Ga2RuO5 in R-3m / DFT (r2SCAN) / volume per atom: 11 Å3/atom
HfTiCrMn3 in R-3m / DFT (r2SCAN) / magnetization M: 0.5 μ_B/atom
lanthanum magnesium hydride LaMg2H7 in P41212 / DFT (r2SCAN) / bulk modulus K: 67 GPa
(SCl3)(ICl4) in P21/c / rev-vdW-DF2 / magnetization M: 0.0 μ_B/atom
Mg4In2O6(O2) in P-1 / DFT (r2SCAN) / magnetization M: 0.0 μ_B/atom
lutetium copper oxide Lu3CuO5 in P31m / DFT (r2SCAN) / volume per atom: 14 Å3/atom
calcium platinum rhodium fluoride Ca6Pt5RhF24 in P-1, (10-1) face / DFT (r2SCAN) / vacuum work function: 4.9 eV
CaBi2SiO6 in P21/c / DFT (r2SCAN) / mass density: 6.49 g/cm^3 / energy above the lowest-energy combination of other phases: 39 meV/atom / E_coh: 5.09 eV per atom
Mn2BN in P63/mmc / DFT (r2SCAN) / volume per atom: 9 Å3/atom
SrMnFe3O7 in C2 / hybrid DFT (HSE06) / magnetization M: 0.0 μ_B/atom
calcium yttrium oxide CaY2O4 in Fd-3m / diffusion Monte Carlo on cohesion (with LDA's fixed nodes) / DMC cohesive energy: 6.74 eV per atom
SrO2 in C2 / DFT (r2SCAN) / computed energy gap: 3.5 eV
bismuth copper vanadium oxide BiCuVO6 in P1 / r²SCAN+rVV10 / magnetization M: 0.0 μ_B/atom
NbCrMnGaC2 in P-6m2 / DFT (PBEsol) / maximum local magnetic moment: 1.32 Bohr magnetons / saturation magnetisation μ_0M_s: 0.00 T / magnitude of the spin polarisation P at the Fermi energy: 0.00 % / energy advantage of parallel spin alignment over the best alternative arrangement: -19 meV per magnetic atom
Li2GeS3 in Cc / r²SCANh / computed minimum direct band gap: 3.16 eV / mass density: 2.51 g/cm^3 / energy above the lowest-energy combination of other phases: -19 meV/atom
tantalum vanadium oxide Ta2VO7 in P21 / r²SCAN+U+rVV10 / volume per atom: 11 Å3/atom